First-principles data

According to r2SCAN+rVV10, U(C2O4)2·2H2O (space group No. 15) has a mass per unit volume of 3.71 g/cm3, a ΔE vs. competing phases of 60 meV per atom and a cohesive energy per atom of 5.46 eV atom⁻¹.

At the r2SCAN level, La3PBr3 (110) (space group No. 214) shows a vacuum work function of 2.62 eV.